DFT results

When La4MoSeS2Te8 in Cm is calculated with optB88-vdW (remark: doubtful: it includes the strain energy of another functional's geometry), the mixing enthalpy with respect to Amm2 La2SeSTe4 and Amm2 La2MoSTe4 is 10.96 meV/atom.